{"compound": "RhFe3", "space_group": "No. 225", "method": "RPA@PBEsol", "remark": "doubtful: it includes the strain energy of another functional's geometry", "ΔHf [eV/atom]": -0.11}
{"compound": "CuUAs2", "space_group": "No. 129", "system": "under biaxial strain of +1% in the (001) plane", "method": "GGA-PBEsol", "perpendicular strain ε⊥ along the (001) normal [%]": -1.271}
{"compound": "Fe2Sr3O4Cl2", "space_group": "No. 139", "method": "SCAN+rVV10", "remark": "doubtful: it includes the strain energy of another functional's geometry", "ΔHf [eV/atom]": -2.48}
{"compound": "In5IrHf", "space_group": "No. 123", "method": "PET-OMat-S (machine-learned potential)", "incompressibility [GPa]": 84}
{"compound": "ordered In0.5Ga0.25Al0.25Sb", "space_group": "No. 38", "system": "under biaxial strain of +1% in the (001) plane", "method": "LDA", "E_strain [meV per atom]": 1.325, "mean in-plane stress σ∥ (positive = tensile) [GPa]": 0.704}
{"compound": "ZrTlAg3S4", "space_group": "No. 215", "system": "in the unit cell of Ag3TlTiS4", "method": "HSE", "computed lowest direct band-gap energy E_dir [eV]": 3.536, "stiffness matrix element C11 [GPa]": 67.95, "stiffness matrix element C12 [GPa]": 30.93, "stiffness matrix element C44 [GPa]": -0.80}
{"compound": "GeSiO4", "space_group": "C2", "method": "HSE", "computed bandgap energy [eV]": 6.29}
{"compound": "Ru2LaSrSi2", "space_group": "No. 99", "method": "GGA-PBEsol", "cell volume per atom [Å³ per atom]": 21.5}
{"compound": "AlErP2O8", "space_group": "No. 119", "method": "SevenNet-0 (machine-learned potential)", "ΔHf [eV/atom]": -2.69}
{"compound": "In2ScSe4", "space_group": "No. 166", "method": "rev-vdW-DF2", "ΔHf [eV/atom]": -0.85}
{"compound": "ZnLuAlS4", "space_group": "I-4", "method": "GGA-PBEsol", "stiffness matrix element C33 [GPa]": 17.04, "stiffness matrix element C44 [GPa]": 16.12, "νH": 0.324, "vL (polycrystal) [km s⁻¹]": 3.169, "isotropic aggregate VS [km s⁻¹]": 1.619, "θD from the mean sound velocity [K]": 196.0}
{"compound": "Ni2AuCuCo", "space_group": "No. 99", "system": "under biaxial strain of +1.6% in the (001) plane", "method": "HISS", "electronic density of states near the Fermi level (within about 0.2 eV) [states/eV per atom]": 0.223, "spin polarization near the Fermi level [%]": -9.98, "highest spin magnetic moment among all atomic sites [μB]": 1.888}